At the r2SCAN + a Boltzmann size-effect model level, Cu2ScAl (Fm-3m) ((111) top surface, current in that plane and perpendicular to [10-1], single crystal with fully diffuse surfaces) (remark: not checked against measurements; its bulk resistivity comes from a calculation that missed its lab check) shows a resistivity at 295 K for a film thickness of 5 nm of 30.1 μΩ·cm, a resistivity at 295 K for a film thickness of 10 nm of 21.7 μΩ·cm and a resistivity at 295 K for a film thickness of 20 nm of 17.2 μΩ·cm.

At the r2SCAN+SOC + a Boltzmann size-effect model level, Zr2Si (I4/mcm) (averaged over orientations, single crystal with fully diffuse surfaces) (remark: not checked against measurements; its bulk resistivity comes from a calculation that missed its lab check) shows a resistivity at 295 K for a film thickness of 5 nm of 48.3 μΩ·cm, a resistivity at 295 K for a film thickness of 10 nm of 36.9 μΩ·cm, a resistivity at 295 K for a film thickness of 20 nm of 30.7 μΩ·cm and a resistivity at 295 K for a film thickness of 50 nm of 27.1 μΩ·cm.